First-principles data

- Sn4Sr3RaO12 [Amm2]: DFT (r2SCAN) calculated band gap with spin-orbit coupling 2.20 eV
- Pt3RuNi4 [C2/m]: DFT (r2SCAN) calculated band gap with spin-orbit coupling 0.00 eV
- Ru2YbP2 [I4/mmm]: hybrid DFT (HSE06) calculated band gap with spin-orbit coupling 0.00 eV
- AuAsSe [Cm]: hybrid DFT (HSE06) calculated band gap with spin-orbit coupling 0.00 eV